Simulation summary

According to r2SCAN+rVV10, a slab model of the monoclinic ZrO$_2$ (-111) surface (P21/c, free-standing, 6 cation layers) (Nd-doped at the slab center, 2 Nd on Zr sites and 1 oxygen vacancy per 44 Å², unpassivated) (remark: not checked against measurements; the k-mesh can miss a band edge; 4f levels left out) has an ionisation potential referenced to the higher of the two faces' vacuum levels of 6.82 eV, a depth of the valence band maximum below the lower of the two surface vacuum levels of 6.54 eV, a χ (face with higher E$_{vac}$) of 3.22 eV, an electron affinity of the surface with the lower vacuum level of 2.93 eV and a theoretical electronic band gap (counting any surface states) of 3.61 eV.

According to DFT (r2SCAN), a Zn atom (bonded to 4 O; 3.72 Å from the defect) at an O vacancy (charge 0; the missing O was bonded to 1 Ga and 3 Zn; nearest metals Ga at 1.6 Å, Zn at 1.7 Å, Zn at 1.8 Å, Zn at 2.7 Å and Zn at 3.0 Å) in In-Ga-Zn oxide (amorphous, 1:3:6 metal atomic ratio) (remark: such values missed their lab check; a learned potential made the glass; the sign means little, as η is near 1) has a ⁶⁷Zn NQCC (C_Q) of -18.9 MHz and a η$_Q$ of 0.93.

According to rev-vdW-DF2, the reaction Ti(N(CH3)2)2Cl2(g) + 2 SiH3N(CH3)2(g) → TiSi2(s) + 4 CH3NCH2(g) + 4 H2(g) + 2 HCl(g) (remark: this method missed its lab check, putting depositions too far uphill) has a reaction energy (electronic) of 7.06 eV, a Gibbs free energy change at 200 °C for gaseous reactants and products each at 1 bar of 2.01 eV, a Gibbs free energy change at 300 °C for gaseous reactants and products each at 1 bar of 1.13 eV and a Gibbs free energy change at 400 °C for gaseous reactants and products each at 1 bar of 0.24 eV.

According to RPBE//rev-vdW-DF2, atomic O adsorbed on Ru(10-15) precovered with 1.2 dmbd per nm² (1.69 nm² cell, dmbd: 2,3-dimethylbutadiene) (remark: the same calculation in rev-vdW-DF2 missed its lab check on clean surfaces; the clean surface's cell may differ in width) has a ΔΔE_ads vs. clean surface (positive = weaker binding) of -0.08 eV.

At the r2SCAN+rVV10 on rev-vdW-DF2 geometries level, an ordered monolayer of the carboxylic acid C13H23F3O2 (R-COOH → RCOO* + H*, R = 12,12,12-trifluorododecyl, H* on a surface anion) on adsorbate-free rutile-type TiO$_2$(110) (surface density 3.92 molecules per nm², 3 in each cell) (remark: not checked against measurements; sensitive to the slab's thickness; not every molecule is bonded to the surface; protons moved, so the layer isn't quite the equation's product) shows a ΔE$_{rxn}$ per molecule (vs uncoated surface + gas, negative if favourable) of -2.55 eV.

At the RPBE//rev-vdW-DF2 level, the reaction Al(CH3)2Cl* → Al(CH3)2* + Cl* on Al-terminated θ-CuAl2(001) precovered with 2.2 hfac per nm² (1.83 nm² cell, hfac: hexafluoroacetylacetonate) (remark: the layer has a lower arrangement that the search missed; the surface itself rearranges; counts from the reactant's rearranged layer; the top may be too high, as its layer is in a higher form than the reactant's; the search may have missed a lower arrangement of the layer; it binds differently on the clean surface; the clean surface's cell may differ in width) shows a transition-state energy relative to that on the clean surface, both referenced to the gas phase of 1.68 eV.

At the hybrid DFT (HSE06) level, the $\mathrm{Pb_{In}}$ defect in ordered In$_{0.25}$Al$_{0.75}$P in P-43m (alloy with an ordered atomic arrangement) (remark: a lower state may be missing; a further charge may be stable; this method missed its lab check) shows a highest thermodynamically stable charge state of 1 e and a lowest value of q among the stable charge states of -1 e.

According to DFT (r2SCAN), Mg on Ga's site next to Si on Ga's site in wurtzite GaN in P63mc (charge 0, C1 symmetry, local vibrational mode: the highest of 9, mainly a stretch of N-Si) has an isotopic shift Δν in the harmonic approximation (³⁰Si relative to ²⁸Si at the Si atom of the defect) of -6.4 1/cm and a ν$_{harm}$(¹⁵N) − ν$_{harm}$(¹⁴N) for substitution of one N at a distance of 1.74 Å from the defect Si of -18.4 1/cm.

According to TASK, V_O near the SiO$_2$/GaN(1-100) interface (0.7 Å from interface 1 in a-SiO$_2$, coordinated by 1 Ga and 1 Si) (remark: one site in one model; the same calculation in HSE06 missed its lab check) has an effective correlation energy U_eff at charge state +1 of 0.95 eV.

According to HSE06 on r2SCAN geometries, Si$_3$Ge (P-4m2) doped with bismuth to 3.8×10²⁰ cm⁻³ (1.04% of the silicon sites) (chemically ordered alloy, supercell of neutral dopants, mm2 dopant site with 2 Si and 2 Ge nearest neighbors, lattice constants from undoped r2SCAN, SOC not included) (remark: not checked against measurements) has a theoretical bandgap of the undoped material of 0.905 eV.

According to RPBE//rev-vdW-DF2, the elementary step CH$_3$CCH$_3$* → CH$_3$CCH$_2$* + H* on the Al/Cu-terminated η2-CuAl(001) surface, with cell axes ordered b < c < a (remark: not checked against measurements) has a reaction energy for separately adsorbed reactants and products of 0.26 eV.

According to r2SCAN+rVV10, the etch step (*N)2(*NH)SiCl + HF(g) → (*N)(*NH)SiClF + *NH (HF breaking the Si-N back bond (to *N)) on β-Si3N4(0001) with 6.0 Cl and 6.0 NH per nm² (1.50 nm² cell) (remark: one edge is a state of the slab's back) has a slab HOMO energy vs. vacuum before the reaction step of -6.42 eV and a lowest unoccupied level of the slab relative to the vacuum level before reaction of -1.85 eV.

According to rev-vdW-DF2, an ordered monolayer of the amine C6H7N (R-NH2 → RNH2*, R = phenyl) on clean NiAl(110) (surface density 3.46 molecules per nm², 2 in each cell) (remark: this kind of calculation missed its lab check) has a d$_{SAM}$ (top uncoated-surface atom to top adsorbate atom, excl. H) of 5.3 Å.

According to DD-RSH-CAM, I on P's site in zinc-blende AlP in F-43m (remark: a charge may not be stable) has an E$_{ZPL}$ (hole capture, initial charge +1) of 1.99 eV, a Franck–Condon relaxation energy on hole trapping by the +1 charge state of 0.30 eV, an avg. phonon energy (h⁺ capture at q = +1) of 32 meV, a Huang–Rhys factor (lower bound) for hole capture in the +1 charge state of 9.4, a crossing-point barrier for nonradiative multiphonon hole capture by the center in charge state +1 of 2.40 eV and a PL band maximum ħω_max for radiative capture of a VBM hole in charge state +1 of 1.69 eV.

According to DFT (r2SCAN), an O atom (bonded to 3 In and 1 Zn; 2.63 Å from the defect) at an O vacancy holding two H (charge 0; as two H on metals; the missing O was bonded to 3 In and 1 Zn; nearest metals In at 2.1 Å, In at 2.1 Å, Zn at 2.3 Å, In at 2.5 Å and Zn at 2.9 Å) in In-Ga-Zn oxide (amorphous, 3:1:1 metal atomic ratio) (remark: such values missed their lab check; a learned potential made the glass) has a ¹⁷O NMR quadrupolar coupling parameter C_Q of 1.31 MHz and a η$_Q$ of 0.80.

According to r2SCAN+rVV10, the etch step *HfF4 + HCl(g) → *HfF4-Cl + H (on 1 O), where Cl is shared with Hf (HCl splitting its H-Cl bond) on amorphous HfO$_2$ surface with an F coverage of 6.7 nm⁻² (initial Hf site coordination: 3 O at 1.96/2.03/2.03 Å + 4 F at 2.16/2.18/2.25/2.43 Å, A$_{cell}$ = 1.19 nm²) (remark: one patch of a glass that a learned potential made; one site of one small amorphous model; the saddle covers only a later part of the step; the saddle may be that of another motion; the surface is metastable, as it has a lower form) has an interatomic Hf-Cl distance in the activated complex (bond made by the reaction) of 4.40 Å, a r(Cl-H) at the TS, bond broken of 2.14 Å and a lower bound for the TS imaginary mode (magnitude) of 83 1/cm.

According to ωB97M-V//ωB97X-D3(BJ), the gas-phase dissociative ionization e⁻ + CrO2Et2 → Cr(O)Et2⁺ (rearranged) + O + 2 e⁻ (remark: not checked against measurements; unsure, as CCSD(T) disagrees; the double hybrid and the other functionals disagree) has a thermodynamic threshold (T = 0 K) of 12.13 eV.

At the DFT (r2SCAN) level, an O atom (bonded to 4 Zn; 3.41 Å from the defect) at interstitial H (charge +1; as a hydroxyl; nearest metals Zn at 2.3 Å, Zn at 2.3 Å, Zn at 2.6 Å, Zn at 2.9 Å and In at 3.0 Å) in amorphous In-Zn-O with In:Zn = 1:1 (remark: not checked against measurements; a learned potential made the glass; without the cell's charged background, about 0.2 eV higher per unit of positive charge; with the core hole its sign may differ) shows an initial-state O 1s core-level shift (CLS) from the mean O binding energy in the defect-free film of 0.40 eV and an initial-state oxygen 1s core-electron binding energy minus that of the same atom without the defect of 0.34 eV.

According to r2SCAN+rVV10, the band of the bend of OH bonded to Si (one mode per cell) at the reacting site before the step Hf-O-H* + GaMe3 → Hf-O-GaMe2* + CH4 (earlier: HfCl4 binds at O-H and loses Cl as HCl, then H2O replaces the grafted group's Cl with OH, releasing HCl (three times)) on OH-terminated α-cristobalite SiO$_2$(101) with 4.9 single Si-OH groups per nm² (slab model with a cell area of 1.6 nm²) (remark: not checked against measurements) has an IR intensity per cell with the field normal to the surface of 34 km/mol.

According to DFT (PBEsol), iridium atoms randomly occupying rhodium lattice sites in rhodium metal in Fm-3m (N$_{defects}$/N$_{sites}$ = 25.0/100) has a density of 15.3 g/cm^3 and a volumetric strain with respect to the ideal crystal with an equal number of sites (error bar of at least 0.5 percentage points) of 1.2 %.

According to RPBE//rev-vdW-DF2, the reaction Ni(iPr-dad)2* → Ni(CH3CH(CH3)NCHCHNC(CH3)CH3)(iPr-dad)* + H* on Ni/Si-terminated NiSi(111) precovered with 7.8 Ni per nm² (1.54 nm² cell, iPr-dad: 1,4-diisopropyl-1,4-diazabutadiene) (remark: the barrier may be too high, as the path starts above the reactants' lowest state) has an activation energy from the adsorbed reactant of 1.20 eV and a TS energy vs. gas-phase reactant of 0.99 eV.

According to rev-vdW-DF2, the elementary step HCOOH* → HCO* + OH* on Mo(321) at an I precoverage of 5.4 nm⁻² (periodic surface cell of 1.11 square nanometres) (remark: not checked against measurements; the layer rearranges into a higher form than its reference, and a lower one may exist) has a reaction energy for separately adsorbed reactants and products of -1.54 eV.

At the rev-vdW-DF2 level, the reaction ZrCpCl3* + SiI3* → ZrCpCl2* + SiClI3* on Si-terminated ZrSi2(021) (axes c < a < b) (remark: this method puts whole depositions too far uphill) shows a reaction energy for separately adsorbed reactants and products of 0.55 eV.

According to HSE06 on r2SCAN geometries, an O atom (bonded to 3 In and 1 Zn; 3.15 Å from the defect) at an O vacancy holding one H (charge +1; as H on metal; the missing O was bonded to 2 In and 2 Ga; nearest metals In at 2.1 Å, Ga at 2.2 Å, Ga at 2.4 Å, In at 2.5 Å and Zn at 2.9 Å) in amorphous In-Ga-Zn oxide (In:Ga:Zn = 2:3:1) (remark: such values missed their lab check; a learned potential made the glass) has a ¹⁷O NMR quadrupolar coupling parameter C_Q of -2.86 MHz.